First-principles data

Compound & Space group & System & Method & Volume [Å³ per atom] \\
\hline
rhombohedral Cd2PI & #160 & under biaxial strain of -1.5% in the (0001) plane & PET-OMat-S+D3(BJ) (machine-learned potential) & 31 \\